r2SCAN+D3(BJ) predicts that a freestanding sheet of TaSn3S4Se4 [Pm, #6] (2 layers) has a work function of 5.5 eV. GGA-PBEsol predicts that the (0001) facet of Rh3In4 [R-3m, #166] (7.2 Å film) has a work function of 4.2 eV.